With r²SCAN+rVV10, we obtain for a slab model of the antipolar orthorhombic Pbca HfO₂ (100) surface (free-standing, 5 cation layers) (indices in the a, b, c = 10.0, 5.2, 5.0 Å setting, adsorbate-free) (remark: not checked against measurements) a surface stress component parallel to the 5.04 Å lattice vector (positive = tensile) of 1.00 N/m, a surface stress f⊥ (perpendicular to the 5.04 Å cell edge, positive for tension) of 1.59 N/m and an abs. shear surface stress (along the 5.04 Å cell axis) of 2.40 N/m.